DFT results

Calculations on P63/mmc Pr(0001) on Cmc21 Si2N2O(010) with r2SCAN+rVV10 (remark: this method failed a lab check: work of separation) yield a work of interfacial separation of 2.71 J/m^2.
Calculations on tetragonal Cu2ZnSiTe4(110) on a tetragonal NdOBr(001) substrate, coincidence cell 2 with r2SCAN+rVV10 yield a work of interfacial separation of 0.192 J/m^2, a shortest nearest-neighbour distance across the interface of 2.50 angstrom and an interfacial dipole of 0.591 eV.
With r2SCAN+rVV10, we obtain for a vertical BiOCl/SnSe heterostructure of monolayers (remark: unreliable, as it has next to no gap) an interfacial binding energy (Eb) of 14.5 meV/Å², an interlayer spacing of 3.33 angstrom and an interfacial dipole of -0.0527 eV.
Calculations on P-421m AgYTe2(001) on P3221 SiO2(01-11) with r2SCAN+rVV10 yield a shortest nearest-neighbour distance across the interface of 2.10 angstrom.